Simulation summary

crystal  case  functional  remark  result
reaction Mo((CH3)3CN)2(N(CH3)2)2* → Mo((CH3)3CN)2(N(CH3)2)* + N(CH3)2* on Mo(110) precovered with 2.3 (CH3)3CN per nm²  1.75 nm² cell  RPBE//rev-vdW-DF2  the reactant is unbound in this method, so this means little  activation barrier from the adsorbed reactant 0.66 eV
reaction MoH2Cp2* → MoH2(Cp)* + (Cp)* on Si-terminated tetragonal MoSi2(112) precovered with 6.1 Cl per nm²  1.65 nm² cell  RPBE//rev-vdW-DF2  the surface itself rearranges; includes a transfer of charge that depends on the cell, and is probably overstated; the layer rearranges into a higher form than its reference, and a lower one may exist; the search may have missed a lower arrangement of the layer; may include a further rebuilding of the surface; DFT didn't follow the whole path  activation barrier from the adsorbed reactant 4.59 eV
reaction Pt(CH3)3(Cp)* → Pt(CH3)2(Cp)* + CH3* on Si-terminated PtSi(011) (axes b < a < c) precovered with 2.5 H per nm²  1.58 nm² cell  RPBE//rev-vdW-DF2  only an estimate, as no saddle converged; the reactant is unbound in this method, so this means little  activation barrier from the adsorbed reactant 0.63 eV
reaction AlH(Me-amd)* → Al(Me-amd)* + H* on Al/Ru-terminated RuAl(110)  Me-amd: N,N'-dimethylacetamidinate  optB88-vdW//rev-vdW-DF2  the same calculation in rev-vdW-DF2 missed its lab check; the top lies below the separated reactants or products  activation barrier from the adsorbed reactant 0.11 eV
the reaction SiH2I* → SiH2* + I* on Si-terminated Mo5Si3(110)  -  optB88-vdW//rev-vdW-DF2  the same calculation in rev-vdW-DF2 missed its lab check  activation barrier from the adsorbed reactant 0.44 eV
reaction Ru(chd)(CO)3* → Ru(chd)(CO)2* + CO* on Ru(0001) precovered with 3.8 CO per nm²  1.59 nm² cell, chd: 1,3-cyclohexadiene  RPBE//rev-vdW-DF2  -  activation barrier from the adsorbed reactant 0.07 eV; energy of the transition state relative to the gas-phase reactant -0.74 eV; energy of the transition state less that on the clean surface, both relative to the gas 0.32 eV
elementary step BH$_2$F* + * → BH$_2$* + F* on Rh(100)  -  rev-vdW-DF2  this method missed its lab check; the path may rise further; only an estimate, as no saddle converged; further bonds break past the saddle  activation barrier from the adsorbed reactant 0.01 eV; energy of the transition state relative to the gas-phase reactant -0.09 eV
reaction Si2Cl6* → 2 SiCl3* on Ni/Si-terminated NiSi(111) precovered with 1.9 Me-amd per nm²  1.54 nm² cell, Me-amd: N,N'-dimethylacetamidinate  r2SCAN+rVV10//rev-vdW-DF2  the same calculation in rev-vdW-DF2 missed its lab check on clean surfaces' barriers; the search may have missed a lower arrangement of the layer; only an estimate, as no saddle converged  activation barrier from the adsorbed reactant 0.85 eV; energy of the transition state relative to the gas-phase reactant 0.13 eV
reaction NiCp(NO)* → Ni(Cp)* + NO* on Al/Ni-terminated NiAl(110) precovered with 3.0 (Cp) per nm²  1.64 nm² cell  RPBE//rev-vdW-DF2  the reactant is unbound in this method, so this means little  activation barrier from the adsorbed reactant 0.82 eV
reaction HfH(cyclo[CCHCHCHCH])Cp(NH)* → Hf(cyclo[CCHCHCHCH])Cp(NH)* + H* on Hf/N-terminated HfN(100)  -  rev-vdW-DF2  this method missed its lab check  activation barrier from the adsorbed reactant 0.67 eV
reaction Zr(CH3O)(MeCp)2(CH3)* → Zr(CH3O)(MeCp)(CH3)* + (MeCp)* on Si-terminated ZrSi2(021) (axes c < a < b)  -  rev-vdW-DF2  this method missed its lab check; the saddle is mainly another motion than the bond's breaking  activation barrier from the adsorbed reactant 1.77 eV; energy of the transition state relative to the gas-phase reactant 0.35 eV
the reaction SiIOCH(CH3)2* → CH3CH(CH3)O* + SiI* on Si/Ti-terminated Ti5Si3(0001)  -  RPBE//rev-vdW-DF2  the program warned about an electronic state; the barrier may be too low, as DFT didn't follow the whole path  activation barrier from the adsorbed reactant 0.44 eV
dissociation of adsorbed CH$_3$CH$_2$I into adsorbed C$_2$H$_5$ and I on the Ir(111) surface precovered with 1.9 MeCp ligands per nm²  1.61 nm² cell  optB88-vdW//rev-vdW-DF2  the same calculation in rev-vdW-DF2 missed its lab check on clean surfaces' barriers; further bonds break past the saddle  activation barrier from the adsorbed reactant 0.48 eV; reverse activation barrier from the separately adsorbed products 1.66 eV
Cl loss from Nb(CH$_3$)$_3$Cl$_2$* to give Nb(CH$_3$)$_3$Cl* and Cl* on the Si-terminated (10-12) facet of NbSi$_2$ already carrying 9.8 H adatoms per nm²  1.53 nm² cell  optB88-vdW//rev-vdW-DF2  the same calculation in rev-vdW-DF2 missed its lab check on clean surfaces' barriers; the layer rearranges into a higher form than its reference, and a lower one may exist; the saddle has no imaginary mode on a rigid slab; the surface itself rearranges  activation barrier from the adsorbed reactant 0.49 eV
reaction Ta(NH3)(Cp)* → Ta(Cp)* + NH3* on N-terminated ε-TaN(10-11)  -  RPBE//rev-vdW-DF2  the barrier may be far too high, as the path may not begin at the reactant's lowest pose  activation barrier from the adsorbed reactant 0.18 eV
the reaction Sc(Me-amd)Cp2* → Sc(cyclo[CCHCHCHCH])(Me-amd)(Cp)* + H* on Al/Sc-terminated Al3Sc(111) precovered with 6.9 H per nm²  2.03 nm² cell, Me-amd: N,N'-dimethylacetamidinate  optB88-vdW//rev-vdW-DF2  the same calculation in rev-vdW-DF2 missed its lab check on clean surfaces' barriers; the surface itself rearranges; the search may have missed a lower arrangement of the layer  activation barrier from the adsorbed reactant 1.22 eV; energy of the transition state relative to the gas-phase reactant 0.12 eV
the reaction RhCl3* → RhCl2* + Cl* on Al/Rh-terminated RhAl(110) precovered with 5.9 Cl per nm²  1.01 nm² cell  RPBE//rev-vdW-DF2  an adsorbed state may be short-lived; the saddle has no imaginary mode on a rigid slab  activation barrier from the adsorbed reactant 0.07 eV
reaction Al(Me-amd)I* → AlI* + Me-amd* on Al/Cu-terminated θ-CuAl2(101)  Me-amd: N,N'-dimethylacetamidinate  optB88-vdW//rev-vdW-DF2  the same calculation in rev-vdW-DF2 missed its lab check  activation barrier from the adsorbed reactant 0.75 eV
elementary step SiH$_3$* + * → SiH$_2$* + H* on Pt(111)  -  rev-vdW-DF2  this method missed its lab check; the saddle is mainly another motion than the bond's breaking  activation barrier from the adsorbed reactant 0.01 eV
TaI$_2$* → TaI* + I* on Al-terminated Al$_3$Ta(110) with 17.2 Al/nm² preadsorbed  1.4 nm² cell  RPBE//rev-vdW-DF2  the surface itself rearranges; an adsorbed state may be short-lived; the top lies below the separated reactants or products  activation barrier from the adsorbed reactant 0.09 eV
reaction Si2H6* → 2 SiH3* on Ni-terminated δ-Ni2Si(100) (axes b < a < c) precovered with 5.7 CO per nm²  1.05 nm² cell  rev-vdW-DF2  this method missed its lab check on clean surfaces' barriers; an adsorbate has partly split; it may split as it lands; the layer rearranges into a higher form than its reference, and a lower one may exist  activation barrier from the adsorbed reactant 0.32 eV
reaction Si2Cl6* → SiCl2SiCl3* + Cl* on Si-terminated IrSi(011) (axes b < a < c) precovered with 7.6 Cl per nm²  1.57 nm² cell  r2SCAN+rVV10//rev-vdW-DF2  the same calculation in rev-vdW-DF2 missed its lab check on clean surfaces' barriers; the layer rearranges into a higher form than its reference, and a lower one may exist  activation barrier from the adsorbed reactant 2.46 eV; energy of the transition state relative to the gas-phase reactant 2.02 eV; energy of the transition state less that on the clean surface, both relative to the gas 1.94 eV
decomposition of adsorbed CH3CH(CH3)NCC to adsorbed CH3CH(CH3)N and adsorbed C2 on Co/Si-terminated CoSi2(110)  -  rev-vdW-DF2  this method missed its lab check  activation barrier from the adsorbed reactant 0.59 eV
SiH$_3$Cl(ad) → SiH$_3$(ad) + Cl(ad) on Co/Si-terminated CoSi(100) precovered with PF$_3$ at 4.3 × 10¹⁴ cm⁻²  1.17 nm² cell  r2SCAN+rVV10//rev-vdW-DF2  the same calculation in rev-vdW-DF2 missed its lab check on clean surfaces' barriers; it may split as it lands; the slab's lower magnetic state isn't used  activation barrier from the adsorbed reactant 0.71 eV
Si$_2$Cl$_6$* → SiCl$_2$SiCl$_3$* + Cl* on the Si-terminated TaSi$_2$(10-12) surface with 6.5 CH$_3$/nm² preadsorbed  1.53 nm² cell  rev-vdW-DF2  this method missed its lab check on clean surfaces' barriers; the surface itself rearranges; the barrier may be too low, as DFT didn't follow the whole path  activation barrier from the adsorbed reactant 0.66 eV; energy of the transition state relative to the gas-phase reactant 0.19 eV
the reaction CH3NH2* → CH2NH2* + H* on Al-terminated D023-ZrAl3(110)  -  RPBE//rev-vdW-DF2  -  activation barrier from the adsorbed reactant 1.65 eV; energy of the transition state relative to the gas-phase reactant 0.98 eV
elementary step COOH* → CO$_2$* + H* on the Si-terminated (210) surface of HfSi (cell with b < c < a)  -  r2SCAN+rVV10//rev-vdW-DF2  the same calculation in rev-vdW-DF2 missed its lab check  activation barrier from the adsorbed reactant 0.57 eV
reaction Si2H6* → 2 SiH3* on Si-terminated MnP-type RhSi(011) (axes b < a < c) precovered with 12.6 Si per nm²  1.58 nm² cell  rev-vdW-DF2  this method missed its lab check on clean surfaces' barriers; the search may have missed a lower arrangement of the layer  activation barrier from the adsorbed reactant 0.79 eV; reverse activation barrier from the separately adsorbed products 1.77 eV; energy of the transition state relative to the gas-phase reactant 0.35 eV